Simulation summary

When an interstitial tantalum atom (Ta_i) in Si (charge state +2, 3 unpaired electrons) is calculated with HSE06, the on-site IFC of Ta (isotropic) is 15.9 eV/Å².